First-principles data

r2SCAN+U+rVV10 gives C8H18N2O12Se2V2 in P-1 a mean N Bader volume of 8.7 Å³, a mean H Bader volume of 5.4 Å³, a mean V Bader volume of 7.3 Å³, a mean C Bader volume of 8.1 Å³, a mean O Bader volume of 15.4 Å³ and a mean Se Bader volume of 17.0 Å³.
r2SCAN+rVV10 predicts that CdSnSCl2 in Cmcm, #63 has an electron effective mass of 0.75 m0.
r2SCAN predicts that LaMn2Si in R3m, #160 has a ⟨q_Bader⟩(La) of 1.39 e, a ⟨q_Bader⟩(Mn) of -0.08 e and a ⟨q_Bader⟩(Si) of -1.24 e.
r2SCAN+rVV10 gives alpha-Bi4(P2Se6)3 a minimum P–Se interatomic distance of 2.18 Å and a minimum Bi–Se interatomic distance of 2.79 Å.
r2SCAN shifted to the HSE06 gap predicts that Sr3SeO6 in Cc, #9 has a n_∞ of 1.86, an ε_inf of 3.47, a n at 589 nm of 1.89, a birefringence in the long-wavelength limit of 0.011, a 589 nm birefringence of 0.011 and a constringence of 47.
r2SCAN gives La4MgIr in F-43m an electronic density of states at the Fermi level N(E_F) of 0.82 per eV per atom.
r2SCAN gives HfZr2PdCu2Al3 in Amm2, #38 a magnitude of the Zr quadrupole coupling constant of 31.3 MHz, a highest nuclear quadrupole resonance frequency of zirconium of 9.06 MHz, an EFG tensor eigenvalue V_zz for Pd of -5.27 ×10²¹ V/m², an EFG asymmetry (Pd) of 0.20, a magnitude of the Pd quadrupole coupling constant of 84.1 MHz and a highest nuclear quadrupole resonance frequency of palladium of 25.0 MHz.
r2SCAN+rVV10 predicts that MoH2Br8 in C2/m, #12 has an average volume per atom of 26.4 Å³/atom.
r2SCAN+rVV10 predicts that LaMgBi3 in Pbcm, #57 has a ⟨q_Bader⟩(La) of 1.44 e, a ⟨q_Bader⟩(Mg) of 1.48 e and a ⟨q_Bader⟩(Bi) of -0.97 e.
r2SCAN+rVV10 gives Sr5Bi3F in I4/mcm, #140 a C11 of 63.4 GPa, a C12 of 17.3 GPa, a C13 of 23.2 GPa, a C33 of 55.3 GPa, a C44 of 24.0 GPa and a C66 of 30.6 GPa.
r2SCAN predicts that recoil-free γ-ray resonance absorption by ruthenium-99 in Y2RuAg2 in I4/mmm, #139 has an isomer shift at Ru nuclei with respect to a metallic Ru absorber of -0.15 mm/s, a Ru Mössbauer quadrupole coupling constant e²qQ of 0.12 mm/s, an EFG tensor eigenvalue V_zz for Ru of 1.57 ×10²¹ V/m² and an EFG asymmetry (Ru) of 0.00.
r2SCAN predicts that KLaTi2O6 in C2/c, #15 has an E_hull of 95 meV atom⁻¹, a crystal binding energy relative to isolated atoms of 6.37 eV per atom and a density of 3.70 g/cm3.
r2SCAN+rVV10 shifted to the HSE06 gap gives Sr6PtAs2N in P21/c, #14 a n_∞ of 3.63, an ε_inf of 13.2, a n at 589 nm of 3.85, a birefringence in the long-wavelength limit of 0.405, a 589 nm birefringence of 0.646 and a direct-transition absorption onset at α = 1 × 10⁴ cm⁻¹ of 0.39 eV.
r2SCAN+rVV10 shifted to the HSE06 gap predicts that Ba2MgZrS5 in Cmc21 has a n_∞ of 2.39, an ε_inf of 5.71, a n at 589 nm of 2.58, a birefringence in the long-wavelength limit of 0.156, a 589 nm birefringence of 0.210 and a direct-transition absorption onset at α = 1 × 10⁴ cm⁻¹ of 2.43 eV.
r2SCAN gives YTaFe in P4/nmm, #129 an unscreened plasma frequency of 3.60 eV, a √⟨v_F²⟩ of 3.58 ×10⁵ m/s, a product of electrical resistivity ρ and carrier mean free path λ of 14.5 ×10⁻¹⁶ Ω m², a smallest principal plasma frequency of 1.93 eV, a largest principal plasma frequency of 4.20 eV and a product of bulk resistivity and mean free path (ρ_0λ) along the optimal axis of 11.0 ×10⁻¹⁶ Ω m².
r2SCAN predicts that CuNiTe4 in C2/m, #12 has a minimum Cu–Te interatomic distance of 2.57 Å and a minimum Ni–Te interatomic distance of 2.57 Å.